First-principles data

the gas-phase dissociation CoCp(C2Me2) → CoCp + MeC≡CMe, C2Me2: 2-butyne; B2GP-PLYP-D3(BJ)//ωB97X-D3(BJ) (remark: not checked against measurements; a ground state's spin is unsure; spin-contaminated); bond strength (BDE, 0 K): 1.60 eV
F-43m AlP host with tellurium incorporated at 1.56% of the phosphorus lattice positions (3.8×10²⁰ cm⁻³), periodic array of neutral dopants, at the undoped r2SCAN lattice, no spin-orbit coupling; LAK on r2SCAN geometries (remark: the same calculation in HSE06 missed its lab check); Fermi level position above the VBM: 2.583 eV; electron effective mass from the plasma frequency: 0.415 m₀; ħω_p: 1.12 eV
HfSiO4 in I41/amd, No. 141, B-Si pair (BSi–SiHf), charge 0, spin 1/2, about C1 symmetry, nucleus: Si with 4 O at 1.57 to 1.67 Å, 3.25 Å from the atom with the most spin; PBEsol on HSE06 geometries (remark: a lower, rearranged state exists); ∫(ρ↑ − ρ↓) dV over the atom's Voronoi cell: 0.001 electrons
4H-SiC in P63mc, S on C's site next to Ti on Si's site, 4H polytype, charge +1, spin 1/2, on the quasi-cubic site of C and the quasi-cubic site of Si, about Cs symmetry, nucleus: C with 3 Si at 1.83 to 1.84 Å and 1 Ti at 2.04 Å, 2.04 Å from the atom with the most spin, mean of 2 alike; DD-PBE0 on HSE06 geometries (remark: not fully relaxed); A_iso(¹³C): -7.75 MHz; dipolar ¹³C hyperfine coupling constant T (A∥ = a_iso + 2T): 2.50 MHz; ∫(ρ↑ − ρ↓) dV over the atom's Voronoi cell: 0.028 electrons
reaction ScCp3* + H* → ScCp2* + CpH* on Al/Sc-terminated Al3Sc(111) precovered with 6.9 H per nm², 2.03 nm² cell; harmonic transition-state theory on optB88-vdW//rev-vdW-DF2 (remark: the same calculation in rev-vdW-DF2 missed its lab check on clean surfaces' barriers; the surface itself rearranges; the search may have missed a lower arrangement of the layer; a lower path, on which other bonds change too, may exist; only an estimate, as no saddle converged; may be too fast, as any rise to the separated fragments isn't counted); log₁₀(k1/s⁻¹), forward step, per site with θ = 1 for each adsorbed reactant, T = 200 °C: -8.2; log₁₀(k1/s⁻¹), forward step, per site with θ = 1 for each adsorbed reactant, T = 300 °C: -4.3; log₁₀(k1/s⁻¹), forward step, per site with θ = 1 for each adsorbed reactant, T = 400 °C: -1.6
substitutional Mg at the Si site 5.0 Å below the Ni/Si-terminated NiSi(010) surface, axes b < a < c; RPBE on rescaled rev-vdW-DF2 geometries (remark: the same calculation in rev-vdW-DF2 missed its lab check on pure metals); substitution energy of Mg for Si relative to bulk Mg and bulk Si: 0.75 eV
O vacancy with added H near the amorphous HfO2/amorphous Al2O3 interface, 0.1 Å into the amorphous Al2O3 from interface 1; HSE06 hybrid DFT (remark: one site in one model; one charge is only metastable; the glass itself may hold the carrier; the passivant doesn't stay bonded at the defect; the defect moves or rebonds away from this site; a nearby site is lower; a lower state of another sort isn't counted; includes a wider rearrangement of the stack; its depth differs with its charge; this method missed its lab check); E(+3/+2) − EV, with EV of amorphous HfO2: 5.45 eV
amorphous In-Ga oxide (In:Ga = 1:5), In atom (bonded to 6 O; 3.72 Å from the defect) at an O vacancy (charge +2; the missing O was bonded to 3 Ga; nearest metals Ga at 1.6 Å, Ga at 2.0 Å, Ga at 2.1 Å, In at 2.9 Å and Ga at 3.6 Å); LAK on r2SCAN geometries (remark: such values missed their lab check, which had only other elements; a learned potential made the glass); ¹¹⁵In NMR quadrupolar coupling parameter C_Q: -287 MHz
wurtzite AlN in P63mc, No. 186, Hf-vacancy pair (HfAl–VN), charge -2, atom: Al with 3 N at 1.97 to 1.98 Å, 1.8 Å from the defect; HSE06 ΔSCF on r2SCAN geometries (remark: such values missed their lab check, which had only other elements); Al 2p XPS chemical shift relative to the defect-free host: -2.05 eV
β-Si3N4 (10-10) surface without adsorbates, O atom (bonded to H and C, and to Si of the surface) of intact adsorbed EtOH, coverage 0.76 per nm²; PBEsol ΔSCF on r2SCAN+rVV10 geometries (remark: its lab check passed, but had no case like this; a bond of the surface opens); O 1s core-level binding energy (CLBE, from the surface's pre-adsorption vacuum level, aligned to one measured peak): 541.70 eV
single Os atom adsorbed on Al(111); GGA-PBEsol (remark: the same calculation in r2SCAN+rVV10 missed its lab check on barriers; it's partly embedded in the top layer); ΔE_hop, easy direction: 0.511 eV; Ea for exchange with a surface atom: 0.033 eV
gaseous AlH, name: aluminium monohydride; binary-encounter-Bethe (BEB) theory on G0W0 levels//ωB97X-D3(BJ) (remark: not checked against measurements); electron energy at the ionization cross section maximum: 42 eV
monoclinic ZrO2, Ga-Ge pair (GaZr–GeZr), charge 0, spin 1/2, about C1 symmetry, nucleus: Zr with 7 O at 2.04 to 2.37 Å, 4.83 Å from the atom with the most spin; HSE06 hybrid DFT (remark: a lower, rearranged state exists; the isotropic part is numerically unsure by about 3 MHz; the isotropic part lacks core polarization); ⁹¹Zr hyperfine interaction tensor eigenvalue closest to zero: -0.89 MHz; intermediate-magnitude principal value of the ⁹¹Zr hyperfine tensor: -0.97 MHz; zirconium-91 principal hyperfine coupling (largest in magnitude): -1.52 MHz
amorphous In2O3 (a-In2O3), O atom (bonded to 4 In; 3.93 Å from the defect) at interstitial H (charge -1; as a hydroxyl; nearest metals In at 2.5 Å, In at 2.6 Å, In at 2.7 Å, In at 2.8 Å and In at 2.9 Å); LAK on r2SCAN geometries (remark: such values missed their lab check; a learned potential made the glass; it may ionize in a larger cell; metals trap two of the electrons, and in HSE06 such forms are almost never as stable as charge +1; includes a lasting rearrangement of the glass); ¹⁷O quadrupole coupling constant (C_Q): 1.44 MHz
zinc-blende InP in F-43m, interstitial H, charge 0, spin 1/2, about C3v symmetry, nucleus: In with 3 P at 2.58 Å, with the most spin; PBEsol on HSE06 geometries (remark: this charge is never the stable one); ∫(ρ↑ − ρ↓) dV over the atom's Voronoi cell: 0.310 electrons
gas-phase dissociation Cr(CO)4(SMe2) → Cr(CO)3(SMe2) + CO; r2SCAN-D4//ωB97X-D3(BJ) (remark: not checked against measurements); bond strength (BDE, 0 K): 1.96 eV